{"compound": "tetragonal TaGa2Al", "space_group": "No. 119", "method": "SevenNet-l3i5 (machine-learned potential)", "elastic constant C44 [GPa]": 41.95, "Poisson's ratio (Hill average)": 0.374, "longitudinal speed of sound in a polycrystal [km/s]": 4.387, "transverse speed of sound in a polycrystal [km/s]": 1.967, "elastic Debye temperature [K]": 262.1}
{"compound": "AgHg2AlS4", "space_group": "I-42m", "method": "WC", "remark": "doubtful: it includes the strain energy of another functional's geometry", "formation energy [eV per atom]": -0.5}